First-principles data

r²SCAN+rVV10 run on previously adsorbate-free (110) face of rutile-structure TiO2 loaded with 7.8 HBr per square nanometer, surface unit cell of 1.15 nm² (remark: a rebuilt layer, which a real surface needn't reach; from a provisional projection; sensitive to the slab's thickness) finished: post-modification mean ICOHP of surviving back bonds to Ti at surface O bonded to 1 added H = -4.17 eV